| formula | system | method | remark | vertical emission energy for recombination of a conduction band electron with the defect in charge state +1 [eV] |
|---|---|---|---|---|
| m-hafnia | substitutional Ca on the Hf site next to a vacant O site (Ca$_{Hf}$–Va$_{O}$), on O bonded to 3 Hf at 2.08 Å on average, magnetization 1 μB per cell at charge +1 and 0 μB per cell at charge 0 | HSE06 | one charge is never the lowest (negative U); such energies were too low in their lab check | 3.76 |